Computed values

Calculations on Cr incorporated on the Ta sublattice in GdTaO4 (P2/c, no. 13) (substituted fraction x = 1/4) with DD-r²SCANH (remark: doubtful) yield a computed max. energy gap near EF of 2.887 eV.